Calculated properties

Crystal & System & Functional & Remark & Result \\
\hline
amorphous indium gallium zinc oxide with an atomic ratio of In:Ga:Zn = 3:1:2 & O atom (bonded to 1 In, 1 Ga and 1 Zn at 1.82 to 2.25 Å), pristine structure from quench run 4 & LAK on r²SCAN geometries & such values missed their lab check; a learned potential made the glass & C_Q (e²qQ/h) of ¹⁷O 4.89 MHz \\
amorphous indium gallium zinc oxide with an atomic ratio of In:Ga:Zn = 1:3:2 & O atom (bonded to 1 Ga and 2 Zn; to 1 In, 1 Ga and 2 Zn without the defect; 2.64 Å from the defect) at interstitial H (charge +1; as a hydroxyl; nearest metals Zn at 2.4 Å, Zn at 2.5 Å, In at 2.6 Å, Zn at 2.7 Å and Zn at 3.0 Å) & r²SCAN & such values missed their lab check; a learned potential made the glass & C_Q (e²qQ/h) of ¹⁷O 4.52 MHz; electric field gradient asymmetry parameter 0.47 \\
amorphous indium gallium zinc oxide with an atomic ratio of In:Ga:Zn = 4:2:3 & O atom (bonded to 3 In and 1 Zn; 3.09 Å from the defect) at interstitial H (charge -1; as H on metal; nearest metals Zn at 1.6 Å, In at 2.1 Å, In at 2.9 Å, In at 3.0 Å and In at 3.1 Å) & r²SCAN & such values missed their lab check; a learned potential made the glass; usually not the lowest form at this charge & C_Q (e²qQ/h) of ¹⁷O -1.73 MHz; electric field gradient asymmetry parameter 0.46 \\
amorphous GaZnO_x (Ga/Zn = 1/2) & O atom (bonded to 1 Ga and 2 Zn; 3.99 Å from the defect) at interstitial H (charge +1; as a hydroxyl; nearest metals Zn at 2.3 Å, Ga at 2.4 Å, Ga at 2.8 Å, Zn at 3.0 Å and Zn at 3.1 Å) & HSE06 on r²SCAN geometries & such values missed their lab check; a learned potential made the glass; includes a lasting rearrangement of the glass & C_Q (e²qQ/h) of ¹⁷O 5.22 MHz \\
amorphous InGaZnO4 & O atom (bonded to 1 In and 2 Ga; 3.95 Å from the defect) at interstitial H (charge +1; as a hydroxyl; nearest metals Ga at 2.5 Å, In at 2.6 Å, In at 2.7 Å, In at 2.9 Å and Ga at 2.9 Å) & r²SCAN & such values missed their lab check; a learned potential made the glass; includes a lasting rearrangement of the glass & C_Q (e²qQ/h) of ¹⁷O 4.46 MHz; electric field gradient asymmetry parameter 0.47 \\
amorphous indium gallium zinc oxide with an atomic ratio of In:Ga:Zn = 2:2:1 & O atom (bonded to 2 In, 1 Ga and 1 Zn at 2.04 to 2.15 Å), pristine structure from quench run 1 & HSE06 on r²SCAN geometries & such values missed their lab check; a learned potential made the glass; the sign means little, as η is near 1 & C_Q (e²qQ/h) of ¹⁷O 3.32 MHz \\
amorphous InGaO_x (In/Ga = 1/1) & O atom (bonded to 2 In and 1 Ga; 3.09 Å from the defect) at an O vacancy holding one H (charge -1; as H on metal; the missing O was bonded to 2 In and 1 Ga; nearest metals Ga at 1.7 Å, In at 2.3 Å, In at 2.4 Å, Ga at 3.1 Å and In at 3.2 Å) & r²SCAN & such values missed their lab check; a learned potential made the glass; metals trap two of the electrons, and in HSE06 such forms are almost never as stable as charge +1 & C_Q (e²qQ/h) of ¹⁷O 4.97 MHz; electric field gradient asymmetry parameter 0.12 \\
amorphous indium gallium zinc oxide with an atomic ratio of In:Ga:Zn = 5:1:6 & O atom (bonded to 3 In; to 4 In without the defect; 2.69 Å from the defect) at an O vacancy (charge 0; the missing O was bonded to 1 In, 1 Ga and 1 Zn; nearest metals Ga at 1.5 Å, Zn at 1.7 Å, In at 2.4 Å, Zn at 3.2 Å and In at 3.7 Å) & LAK on r²SCAN geometries & such values missed their lab check; a learned potential made the glass & C_Q (e²qQ/h) of ¹⁷O 4.74 MHz \\